Simulation summary

- InGa$_{5}$As$_{6}$ in #157, -3% uniaxial strain along [11-20]: GGA-PBEsol minimum optical phonon frequency ω$_{min}$ at the Γ point (imaginary modes negative) 48.47 cm^-1
- ScPd$_{6}$Sb in #123: GGA-PBEsol density of states within about 0.2 eV of the Fermi energy 0.311 states/eV per atom, modulus of rigidity (Hill average) 67.63 GPa, E$_{VRH}$ 179.7 GPa, elastic tensor component C$_{11}$ 283.9 GPa, elastic tensor component C$_{12}$ 102.5 GPa, elastic tensor component C$_{13}$ 139.3 GPa
- CsRbCd2P2 in P-3m1: TM volume per atom 30 Å3/atom
- CdZn$_{2}$S$_{3}$ in #119, +3% biaxial strain in the (001) plane: Stillinger-Weber (force field) strain energy per atom 14.54 meV/atom, mean in-plane normal stress in the tension-positive convention 3.558 GPa
- hexagonal yttrium sesquioxide in #164, +0.8% biaxial strain in the (0001) plane: mBEEF computed lowest direct bandgap 5.279 eV [expt.: unstrained Y2O3 (Ia-3): band gap = 5.6 eV (approximate)]
- Y$_{2}$ScGaN$_{4}$ in #47: PET-MAD-S 1.6 (machine-learned potential) minimum optical phonon frequency ω$_{min}$ at the Γ point (imaginary modes negative) -177.6 cm^-1
- AuBiW$_{2}$O$_{8}$ in #2: HSEsol average electron effective mass 1.07 m0
- MgAg2GeSe4 in I-4, -0.8% uniaxial strain along [100]: r²SCAN (remark: without LO-TO splitting) ω$_{max}$(Γ) 280 cm^-1
- Sn3S2Se in Immm: GGA-PBEsol minimum optical phonon frequency ω$_{min}$ at the Γ point (imaginary modes negative) -40.35 cm^-1
- ordered Sn$_{0.2}$Ge$_{0.4}$Si$_{0.4}$ in #160: r2SCAN+rVV10 (remark: doubtful: it includes the strain energy of another functional's geometry) heat of formation 0.1 eV atom⁻¹
- InGa$_{2}$Al$_{2}$P$_{5}$ in #160: TASK computed VBM–CBM gap 2.1 eV
- Ir$_{3}$PtCu$_{4}$ in #123, on the lattice of Ir3PtAl4: GGA-PBEsol computed VBM–CBM gap 0.0 eV
- Mo$_{3}$S$_{3}$Se$_{2}$Te in #156, +1.6% uniaxial strain along [1-100], other dimensions held: r2SCAN+D3(BJ) minimum optical phonon frequency ω$_{min}$ at the Γ point (imaginary modes negative) 20.75 cm^-1
- Sr$_{3}$Ga$_{2}$As$_{4}$ in #12: GGA-PBEsol mean bond length between the Ga site and its 4 nearest neighbours 2.547 angstrom
- TaNO in #109, -0.75% biaxial strain in the (001) plane: r²SCAN strain energy per atom 1.727 meV/atom, mean in-plane normal stress in the tension-positive convention -2.806 GPa
- Sr$_{2}$Pd$_{3}$ in #71: WC density of states within about 0.2 eV of the Fermi energy 0.363 states/eV per atom
- Sn3SiGe4 in R3m: optB88-vdW density of states within about 0.2 eV of the Fermi energy 0.127 states/eV per atom
- In$_{3}$GaP$_{3}$Sb in #25: r²SCAN volume per atom 26 Å3/atom
- In2O in P63mc: HSE computed VBM–CBM gap 0.0 eV
- InGa$_{5}$P$_{3}$Sb$_{3}$ in #156, at 3 GPa: GAM (remark: doubtful: differences from other cells or methods may come from unequal k-meshes, smearings or other settings; without LO-TO splitting) ω$_{max}$(Γ) 361 cm^-1
- Rb$_{2}$LuScS$_{4}$ in #10: r²SCAN minimum optical phonon frequency ω$_{min}$ at the Γ point (imaginary modes negative) 65.60 cm^-1, mean high-frequency relative permittivity 4.822, static refractive index n(0) averaged over directions 2.196
- HfTi2S6 in P-31m, -1.5% biaxial strain in the (0001) plane: B1WC computed lowest direct bandgap 1.570 eV
- SrGaB2S5O in P1: r²SCAN crystallographic density D$_{x}$ 3.087 g/cm^3, mean NN distance 1.804 angstrom, lattice parameter a 5.469 angstrom, lattice constant b 5.536 angstrom, lattice constant c 7.288 angstrom, average nearest-neighbor distance for oxygen atoms 1.337 angstrom
- dibarium stannate (Ba$_{2}$SnO$_{4}$) in #55: r²SCAN average electron effective mass 0.40 m0
- PbHgTe$_{2}$ in #31, at 1 GPa: vdW-DF2 (remark: without LO-TO splitting) ω$_{max}$(Γ) 119 cm^-1
- LuRhH$_{6}$ in #166: GGA-PBEsol volume per atom 8 Å3/atom
- LaMnSi in #129: r²SCAN (remark: doubtful: it relaxed to a cell whose proportions differ from the given one's by over 8%) volume per atom 22 Å3/atom
- TiSeTe in #12, on the lattice of HfSeTe: rVV10 density of states within about 0.2 eV of the Fermi energy 0.424 states/eV per atom
- Cd$_{4}$SnSe$_{5}$ in #139, -1% uniaxial strain along [110]: r²SCAN volume per atom 24 Å3/atom
- SnCdS$_{2}$ in #123: LDA heat of formation -0.5 eV atom⁻¹
- ordered Mg$_{0.75}$Cd$_{0.25}$O in #47, -0.75% uniaxial strain along [100]: PBEsol+D3 volume per atom 10 Å3/atom
- PtAuBi3 in P21/m, on the lattice of NiAuBi3: PET-OMat-S (machine-learned potential) (remark: without LO-TO splitting) ω$_{max}$(Γ) 139 cm^-1